According to r2SCAN, Ba3SrRhAu in Pmm2 (remark: doubtful: the cell and its end members may not have kept one structure) has a formation energy referenced to the P4/mmm phases of Sr4RhAu and Ba4RhAu of 3.380 meV per atom.